First-principles data

monoclinic ZrO2 (space group P21/c), Ge on Zr's site next to Si on Zr's site, charge +1, spin 1/2, about C1 symmetry, nucleus: Zr with 7 O at 2.04 to 2.27 Å, 2.25 Å from the atom with the most spin by hybrid DFT (HSE06) (remark: the isotropic part is numerically unsure by about 3 MHz; the isotropic part lacks core polarization) -> a_iso(⁹¹Zr) 5.65 MHz